Calculated properties

rutile GeO2, Ag(Ge) defect, in its lowest form at each charge; DD-r2SCAN (remark: the supercell may bias an open shell's anisotropy; not checked against measurements); biaxial strain coefficient of the formation energy ((001) plane, tensile strain positive) in charge state -1, Fermi energy at the valence-band maximum -170 meV/%; dE^f/dε under [100] uniaxial tension, charge state -1, EF = EV -45 meV/%
monoclinic HfO2, C(O)-N(O), in its lowest form at each charge; r²SCAN (remark: the supercell may bias an open shell's anisotropy; not checked against measurements); biaxial strain coefficient of the formation energy ((001) plane, tensile strain positive) in charge state +2, Fermi energy at the valence-band maximum -45 meV/%; dE^f/dε under [100] uniaxial tension, charge state +2, EF = EV -1 meV/%
β-Si3N4 (P63/m), Mg on Si's site next to a vacancy of N, in its lowest form at each charge; r²SCAN (remark: the supercell may bias an open shell's anisotropy; not checked against measurements); biaxial strain coefficient of the formation energy ((001) plane, tensile strain positive) in charge state -2, Fermi energy at the valence-band maximum -169 meV/%; lowest slope of formation energy vs. tensile strain among defect orientations, uniaxial stress along [100], charge -2, Fermi level at the valence band maximum -130 meV/%; max ∂E_form/∂ε for [100] uniaxial stress, tension positive, maximum taken over orientations, charge state q = -2, εF = VBM 9 meV/%
bixbyite In2O3 (Ia-3), Ti on In's site next to interstitial O, in its lowest form at each charge; HSE (remark: the supercell may bias an open shell's anisotropy; not checked against measurements); minimum dE_f/dε over defect orientations for biaxial tensile strain in the (001) plane, q = +2, EF at the VBM -52 meV/%; (dE_f/dε_∥)_max over orientations, (001) biaxial strain, tension positive, q = +2, EF = E_VBM -6 meV/%; lowest slope of formation energy vs. tensile strain among defect orientations, uniaxial stress along [110], charge +2, Fermi level at the valence band maximum -42 meV/%; max ∂E_form/∂ε for [110] uniaxial stress, tension positive, maximum taken over orientations, charge state q = +2, εF = VBM 7 meV/%